Computed values

Sc$_{2}$CuAg$_{3}$Al$_{6}$ (P$\bar{6}$m2, No. 187) was studied in OFR2 (remark: doubtful: it includes the strain energy of another functional's geometry), where its ΔE$_{mix}$ vs. P6/mmm ScCu$_{2}$Al$_{3}$ and P6/mmm ScAg$_{2}$Al$_{3}$ equals 9.016 meV/atom.